First-principles data

Within transition-state theory on r²SCAN+rVV10, the reaction O-[C3H9Si]* + MoCp2H2 → O-MoH(C5H5)2* + [C3H9Si]H (MoCp2H2 = bis(cyclopentadienyl)dihydridomolybdenum) at a full inhibitor layer of (dimethylamino)trimethylsilane (bound by SiMe3(NMe2) + H* → SiC3H9* + C2H7N; 2.8 per nm²), less one molecule per cell, on amorphous SiO2 with 4.1 OH/nm² (1.45 nm² supercell, gas pressure 10 Pa) (remark: not checked against measurements; from a constrained structure, not a true saddle; one patch of a glass that a learned potential made; the slab has a lower form; with estimated vibrations) is found to have a log10(r_net / s⁻¹) per site at 150 °C, competing reactions neglected of -30.9, a log10(r_net / s⁻¹) per site at 250 °C, competing reactions neglected of -25.1 and a log10(r_net / s⁻¹) per site at 350 °C, competing reactions neglected of -21.1. The reaction Hf(NMe2)4 → Hf(NMe2)3* + NMe2* (Hf(NMe2)4 = tetrakis(dimethylamido)hafnium) at a full inhibitor layer of hexanethiol (bound by HexSH → C6H13S* + ½ H2; 6.1 per nm²) on bare Cu(111) (1.48 nm² cell) was studied in optB88-vdW//r²SCAN+rVV10 (remark: not checked against measurements; a surface atom is drawn up, over an unknown barrier; from a constrained structure, not a true saddle; its electronic state is in doubt), where its transition-state energy referenced to the reactants at infinite separation equals 2.87 eV and its transition-state energy relative to the adsorbed state equals 3.51 eV. gaseous WCp2H (name: bis(cyclopentadienyl)hydridotungsten) was studied in ωB97X-D3(BJ), where its zero-point energy E_ZP equals 4.843 eV. the gas-phase reaction [InMe2(NMe2)]2 → 2 InMe2(NMe2) was studied in a collision-limit estimate on CCSD(T)//PBE0-D3(BJ) (remark: not checked against measurements), where its log10 of the upper-bound first-order rate constant (s⁻¹) in the high-pressure limit at 200 °C equals -3.1, its log10 of the upper-bound first-order rate constant (s⁻¹) in the high-pressure limit at 300 °C equals 0.9 and its log10 of the upper-bound first-order rate constant (s⁻¹) in the high-pressure limit at 400 °C equals 3.7. Within r²SCAN+rVV10, a polar o-phase (Pca21) HfO2 (010) film with 6 layers of metal ions and vacuum on both sides (polar axis ∥ c, 1 (3 O → 2 N)/26 Å² per face) (remark: not checked against measurements) is found to have a mean cation Bader charge Q_B in cation layer 1 from the surface, averaged over the upper and lower faces of 2.45 e, a mean cation Bader charge Q_B in cation layer 2 from the surface, averaged over the upper and lower faces of 2.56 e and a mean cation Bader charge Q_B in cation layer 3 from the surface, averaged over the upper and lower faces of 2.66 e. Al_Zn–V_Zn in ZnGaInO4 (space group P2/m, monoclinic) (ordered cation sublattice, most stable configuration taken separately for each charge state) was studied in HSE06 (remark: not checked against measurements), where its formation enthalpy change ΔH_f of the defect (q = -1, E_F = E_VBM) at -1.5% hydrostatic volumetric strain equals -126 meV, its formation enthalpy change ΔH_f of the defect (q = -1, E_F = E_VBM) at +1.5% hydrostatic volumetric strain equals 104 meV, its formation energy at -2% (001) biaxial strain relative to the unstrained crystal, charge state -1, Fermi level at the valence band maximum equals -12 meV, its formation energy at +2% (001) biaxial strain relative to the unstrained crystal, charge state -1, Fermi level at the valence band maximum equals -44 meV, its strain-induced shift in formation energy for charge state q = -1 with E_F at the valence band maximum, uniaxial stress along [100], ε = -1% equals -7 meV and its strain-induced shift in formation energy for charge state q = -1 with E_F at the valence band maximum, uniaxial stress along [100], ε = +1% equals 4 meV. Within HSE06, the point defect Cu_C in diamond (C) (charge -1, spin 1, about C2v symmetry, nucleus: C with 4 C at 1.53 to 1.55 Å, 3.93 Å from the atom with the most spin, mean of 2 alike) is found to have a ¹³C isotropic hyperfine parameter a_iso of 13.5 MHz, an axial component b of the carbon-13 hyperfine tensor (A∥ = a + 2b) of 1.87 MHz, an atomic spin population (Voronoi partitioning) of 0.028 electrons, a s-orbital spin population in the atom's PAW sphere of 0.004 electrons and a net p-electron spin within the atom's projector augmented-wave sphere of 0.017 electrons. Within r²SCAN ΔSCF, Sn on Ga's site next to interstitial F in wurtzite GaN (space group P63mc) (charge 0, atom: N with 3 Ga at 1.96 to 1.97 Å and 1 Sn at 2.06 Å, 2.1 Å from the defect) (remark: such values missed their lab check) is found to have a change in nitrogen 1s binding energy from its perfect-crystal value of 0.30 eV, an initial-state component of the nitrogen 1s XPS chemical shift, referenced to the defect-free host of 0.41 eV and a final-state contribution to the N 1s core-level shift relative to the perfect crystal of -0.11 eV. the third transition state in the aqueous cleavage of the Ge-O bond of Ge(OH)3-OH by F⁻ (3 further explicit waters, etchant at 1 mol/L, associative path; at this point: Ge-O breaks and H transfer) was studied in B3LYP-D4/C-PCM, where its length of the Ge–O bond to the leaving group equals 2.179 angstrom and its imaginary frequency (absolute value) equals 637 1/cm. the aqueous-phase attack of the H2PO4⁻ ion that cleaves the Si–N bond of Si(NH2)3-N(SiH3)2 (a cluster representing silicon nitride) (with 3 extra explicit water molecules and 1 M etchant, via an associative route) was studied in r²SCAN-D4/SMD//B3LYP-D4 (remark: this method missed its lab check), where its Gibbs free energy of association of the separated reactants into the reactant complex at 25 °C equals 3.0 kJ/mol, its free energy of the Si–O bond-forming transition state TS1 relative to the isolated reactants at 25 °C equals 37.0 kJ/mol, its Gibbs free energy of the first intermediate (adduct) relative to the separated reactants at 25 °C equals -20.2 kJ/mol, its relative Gibbs energy of TS2 (hydrogen transfer, 25 °C, separated reactants as zero) equals 5.9 kJ/mol, its G(INT2, adduct) − G(separated reactants) at 25 °C equals 6.8 kJ/mol and its free energy at 25 °C of the third activated complex (cleavage of the Si-N bond) with the separated reactants taken as zero equals 8.7 kJ/mol. Within r²SCAN + a Boltzmann size-effect model, ScGe2 (space group Cmcm, orthorhombic) (grain-boundary-free, perfectly rough surfaces (p = 0), orientationally averaged) (remark: not checked against measurements; its bulk resistivity comes from a calculation that missed its lab check) is found to have a film resistivity ρ at t = 5 nm, T = 295 K of 35.3 μΩ cm, a film resistivity ρ at t = 10 nm, T = 295 K of 28.2 μΩ cm, a film resistivity ρ at t = 20 nm, T = 295 K of 24.6 μΩ cm and a film resistivity ρ at t = 50 nm, T = 295 K of 22.5 μΩ cm. The point defect Na_i in B3 AlSb was studied in r²SCAN+rVV10, where its Bader charge of the Na atom in charge state +1 equals 0.79 e. e + RuF2(OH) → OH + RuF2+ + 2e (dissociative ionization, gas phase) was studied in CCSD(T)//ωB97X-D3(BJ) (remark: not checked against measurements), where its thermodynamic energy threshold E_thr at 0 K equals 12.89 eV. Within r²SCAN+rVV10, H_ad on free-standing ML 2H-MoTe2 (remark: the same atoms are lower as another defect; not checked against measurements) is found to have a neutral defect formation energy referenced to H2 gas of 1.59 eV. Within LAK on r²SCAN geometries, an O atom (bonded to 2 In and 2 Zn; 3.30 Å from the defect) at interstitial H (charge -1; as H on metal; nearest metals In at 1.9 Å, In at 1.9 Å, Zn at 2.8 Å, Zn at 2.9 Å and In at 3.1 Å) in indium zinc oxide (amorphous, 5 In per 1 Zn) (remark: such values missed their lab check; a learned potential made the glass; usually not the lowest form at this charge; includes a lasting rearrangement of the glass) is found to have a ¹⁷O quadrupole coupling C_Q (eQV_zz/h) of -1.57 MHz. Tetrakis(ethylmethylamido)hafnium adsorbed on a full inhibitor layer of trimethoxy(propyl)silane (bound by Si(nPr)(OMe)3 → SiC6H15O3* + ½ H2; 1.9 per nm²), less one molecule per cell, on bare Ru(0001) (1.57 nm² cell) was studied in r²SCAN+rVV10 (remark: the inhibitors move aside, over an unknown barrier), where its closest Hf···Ru contact, Hf of the molecule to Ru of the surface equals 2.83 angstrom, its z(Hf, precursor) − z(top heavy atom, undisturbed layer) equals -2.8 angstrom and its total Bader charge of the adsorbed molecule equals 0.00 e.